First-principles data

crystal & symmetry & case & functional & result \\
\hline
TiSi$_3$C$_4$ & P3m1 & -4.5% uniaxial strain along [11-20], other dimensions held & DFT-LDA & average nearest-neighbor distance 1.859 Å; d$_{min}$(C–first shell) 1.842 Å; largest C–ligand distance in the first coordination shell 2.042 Å \\
Ru5Ir & R32 & -3% uniaxial strain along [11-20], other dimensions held & r2SCAN meta-GGA & average nearest-neighbor distance 2.633 Å; d$_{min}$(Ru–first shell) 2.631 Å; largest Ru–ligand distance in the first coordination shell 2.717 Å \\
MgNi4S6 & R-3 & -1.5% uniaxial strain along [0001], other dimensions held & r2SCAN meta-GGA & average nearest-neighbor distance 2.305 Å; d$_{min}$(S–first shell) 2.284 Å; largest S–ligand distance in the first coordination shell 2.468 Å \\
Ag$_3$Au$_3$GaSb & R3m & on the lattice of Ag3Cu3GaSb & DFT (PBE) & average nearest-neighbor distance 2.723 Å; mean distance between the Au site and its first-shell neighbors 2.944 Å \\
BiSb$_3$Se$_6$ & R3m & +2.25% shear strain between [1-100] and [0001] & PBE+D3(BJ) & average nearest-neighbor distance 2.841 Å; d$_{min}$(Se–first shell) 2.795 Å; largest Se–ligand distance in the first coordination shell 3.062 Å \\
Sr2ZnWO6 & P21/c & +2% biaxial strain in the (001) plane, other dimensions held & DFT-LDA & average nearest-neighbor distance 2.059 Å; d$_{min}$(O–first shell) 1.924 Å; largest O–ligand distance in the first coordination shell 2.132 Å \\
ε-FeSi & P213 & +2% biaxial strain in the (111) plane, other dimensions held & DFT (PBEsol) & average nearest-neighbor distance 2.291 Å; d$_{min}$(Fe–first shell) 2.270 Å; largest Fe–ligand distance in the first coordination shell 2.768 Å \\
2H-silicon carbide & - & +2% biaxial strain in the (0001) plane, other dimensions held & DFT (PBEsol) & average nearest-neighbor distance 1.908 Å; d$_{min}$(Si–first shell) 1.908 Å; largest Si–ligand distance in the first coordination shell 1.915 Å \\
CsHg$_4$As$_3$ & P4/mmm & on the lattice of CsCd4As3 & DFT (PBE) & average nearest-neighbor distance 2.925 Å; average distance from the Hg site to its 4 nearest neighbors 2.848 Å \\
MgZnO$_2$ & Pm & +1.5% shear strain between [001] and [010] & DFT (PBEsol) & average nearest-neighbor distance 1.970 Å; d$_{min}$(Zn–first shell) 1.969 Å; largest Zn–ligand distance in the first coordination shell 1.987 Å \\
LaC$_2$ (lanthanum dicarbide) & I4/mmm & on the lattice of YC2 & DFT (PBEsol) & average nearest-neighbor distance 1.665 Å; average distance from the La site to its 10 nearest neighbors 2.600 Å \\
AlP$_2$N$_3$ & C2/m & +1% biaxial strain in the (001) plane, other dimensions held & rev-vdW-DF2 & average nearest-neighbor distance 1.723 Å; d$_{min}$(N–first shell) 1.662 Å; largest N–ligand distance in the first coordination shell 1.893 Å \\
fluorite cadmium(II) fluoride & Fm$\bar{3}$m & +2% biaxial strain in the (111) plane, other dimensions held & DFT (PBE) & average nearest-neighbor distance 2.381 Å; d$_{min}$(Cd–first shell) 2.381 Å; largest Cd–ligand distance in the first coordination shell 2.419 Å \\
WMoS$_2$Se$_2$ & P3m1 & +2% uniaxial strain along [11-20], other dimensions held & PBE+D3(BJ) & average nearest-neighbor distance 2.457 Å; d$_{min}$(Mo–first shell) 2.404 Å; largest Mo–ligand distance in the first coordination shell 2.534 Å \\
TaNbN$_2$ & Pmma & +1% uniaxial strain along [010], other dimensions held & r2SCAN meta-GGA & average nearest-neighbor distance 2.212 Å; d$_{min}$(Ta–first shell) 2.207 Å; largest Ta–ligand distance in the first coordination shell 2.224 Å \\
MoSSe & - & 2D sheet, +1.2% biaxial strain in its plane & DFT (PBEsol) & average nearest-neighbor distance 2.438 Å; distance between the outermost atomic planes 3.402 Å; d$_{min}$(Mo–first shell) 2.394 Å; largest Mo–ligand distance in the first coordination shell 2.527 Å \\